Q: What does DFT (r2SCAN) give for TlV6S8 in P-3?
A: The formation energy is -1.23 eV per atom.

Q: What does r2SCAN+rVV10 give for AgI$_3$In$_2$ in R$\bar{3}$?
A: The formation energy is -0.43 eV per atom.

Task: estimate the DFT (r2SCAN) result for BCl$_2$Ti$_2$ in R$\bar{3}$m.
Answer: formation energy -1.45 eV per atom

Task: estimate the DFT (r2SCAN) result for CuScSi in Pnma.
Answer: formation energy -0.69 eV per atom

Task: estimate the r2SCAN+D4 result for wurtsalt N$_2$ZnZr.
Answer: formation energy -1.18 eV per atom

Experiment gives SrTiO3 (Pm-3m) a formation enthalpy of -1680.7 kJ/mol (298 K).
Task: estimate the DFT (r2SCAN) result for cubic strontium titanium trioxide.
Answer: formation energy -3.45 eV per atom

Q: What does DFT (r2SCAN) give for B$_2$Ir$_3$Y in C2/m?
A: The formation energy is -0.53 eV per atom.

Task: estimate the r2SCAN+rVV10 result for CsO$_3$Sb in R$\bar{3}$.
Answer: formation energy -1.76 eV per atom

Task: estimate the DFT (r2SCAN) result for ZrIr2Si2 in P4/nmm.
Answer: formation energy -1.01 eV per atom

Task: estimate the DFT (r2SCAN) result for PPtSm in P$\bar{6}$m2.
Answer: formation energy -1.52 eV per atom

Task: estimate the DFT-PBE result for cubic antiperovskite OSnSr$_3$.
Answer: formation energy -1.51 eV per atom

Q: What does DFT (r2SCAN) give for O$_9$P$_3$RbZn in R32?
A: The formation energy is -2.31 eV per atom.